Simulation summary

crystal & space group & system & theory & remark & result \\
\hline
cubic Ru-Pd compound RuPd$_{3}$ & No. 221 & - & WC & - & formation enthalpy 0.20 eV atom⁻¹ \\
LaCrO4 & I41/a & - & PET-OMat-S (machine-learned potential) & - & bulk modulus B$_{0}$ 119 GPa \\
orthorhombic tin platinum sulfide (SnPtS$_{4}$) & No. 74 & - & PET-OMat-S (machine-learned potential) & without LO-TO splitting & ω$_{max}$(Γ) 333 cm⁻¹ \\
monoclinic Mo$_{3}$VS$_{7}$Se & No. 8 & ε_[001] = -2%, uniaxial & rVV10 & - & near-Fermi-level density of states (DOS, window half-width ≈ 0.4 eV) 0.348 states/eV per atom; strain-induced change in total energy 4.237 meV/atom; applied uniaxial stress (σ > 0 for tension) -3.665 GPa \\
rhombohedral Hf-Ru-Zn compound Hf$_{3}$Ru$_{4}$Zn & No. 166 & biaxially strained by +2% in the (0001) plane & DFT (PBEsol) & - & near-Fermi-level density of states (DOS, window half-width ≈ 0.2 eV) 0.471 states/eV per atom; strain-induced change in total energy 13.44 meV/atom; mean in-plane stress σ$_{∥}$ (positive = tensile) 6.798 GPa \\
triclinic C$_{14}$H$_{16}$N$_{2}$O$_{6}$ & No. 2 & P = 4 GPa & DFT-LDA & - & calculated band gap E$_{g}$ 1.50 eV \\
trigonal FeRbO$_{6}$I & No. 149 & - & DFT (PBEsol) & doubtful: two programs disagree under PBEsol & mean atomic volume 15.8 Å³/atom \\
Ge7Si4C3 & R3m & +1.6% biaxial strain in the (0001) plane & DFT (PBEsol) & - & mean atomic volume 17.5 Å³/atom \\
Mn4NiIr3 & I4/mmm & - & DFT-LDA & - & mean atomic volume 12.6 Å³/atom \\
Nb2C & P-3m1 & -1% biaxial strain in the (11-20) plane & DFT (r2SCAN) & - & out-of-plane strain ε$_{⊥}$ for the (11-20) orientation 0.665 % \\
AlSiTe3 & C2/m & - & evGW0@PBEsol & - & calculated min. direct gap 1.842 eV \\
orthorhombic GePb$_{5}$C$_{5}$Sn & No. 25 & - & hybrid DFT (HSE06) & - & calculated band gap E$_{g}$ 0.00 eV \\